DFT results

rhenium grain-boundary diffusion along the CSL Σ5 (210)[001] symmetric tilt boundary in face-centred cubic iridium / r²SCAN (remark: this method missed its lab check) / ΔE_sub of Re relative to the most stable Re state there 0.00 eV / energy of the Re–vacancy complex on Ir sites above the most stable Re configuration there 1.20 eV / relative energy of the Re interstitial or interstitialcy, referenced to the most stable Re state there 1.92 eV